DFT-HSE06 run on La3Ru2 in R-3c, no. 167 finished: density of states within about 0.4 eV of the Fermi energy = 0.438 states/eV per atom
vdW-DF-cx run on BaHf4S8 in R-3m, no. 166 finished: density of states within about 0.4 eV of the Fermi energy = 0.339 states/eV per atom
DFT-HSE06 run on Y3Sc2InN6 in Cmmm, no. 65, (010) facet, film thickness 14.2 Å finished: ionization energy = 3.88 eV
DFT-HSE06 run on Sn4PbGe3Se2Te6 in Pm, no. 6 finished: theoretical energy band gap = 0.44 eV
r2SCAN+SOC run on Hf3Nb2C3N2 in I4/mmm, no. 139 (remark: doubtful: it includes the strain energy of another functional's geometry) finished: formation energy = -1.29 eV atom⁻¹
SOGGA run on AgSn4 in Ccce, no. 68 (remark: doubtful: it relaxed to a cell whose proportions differ from the given one's by over 8%) finished: density of states within about 0.4 eV of the Fermi energy = 0.430 states/eV per atom
DFT-PBEsol run on Hf5Rh4Zn in P4/mmm, no. 123, (101) facet, film thickness 12.9 Å finished: theoretical energy band gap = 0.00 eV
rVV10 run on AlPSiS in P3m1, no. 156, 2D form, number of layers: 3 (remark: doubtful) finished: ionization energy = 6.24 eV
DFT-HSE06 run on Li2BaAs2 in I4/mmm, no. 139, (100) facet, film thickness 11.2 Å finished: surface energy γ = 0.86 J/m2
BEEF-vdW run on Hf2ZrNbN3 in R3m, no. 160 finished: density of states within about 0.2 eV of the Fermi energy = 0.486 states/eV per atom
vdW-DF run on chalcopyrite ZnSiAs2, Co_Zn defect, 1 of 8 replaced finished: cell spin magnetic moment = 3 Bohr magnetons, maximum atom-resolved spin moment = 2.068 Bohr magnetons
DFT-HSE06 run on CrIr2Zn in P4/mmm, no. 123, neutral V_Ir defect, 32-atom host supercell, chemical potentials taken from the elemental phases (remark: doubtful: it includes the strain energy of another functional's geometry) finished: E_f = 2.43 eV